DFT results

r²SCAN+U run on double perovskite TiCoLa2O6 finished: mean on site force constant (La) = 177 N/m, mean on site force constant (Co) = 177 N/m, mean on site force constant (Ti) = 333 N/m, mean on site force constant (O) = 161 N/m
r²SCAN run on In2IrSm [No. 63] finished: plasma energy = 4.1 eV, root mean square Fermi speed = 0.51 ×10⁶ m/s, states of both spins at Fermi level = 0.57 per eV per atom, electron phonon coupling lambda = 0.49, transport electron phonon coupling = 0.50, phonon energy below which half of the transport coupling lies = 9.4 meV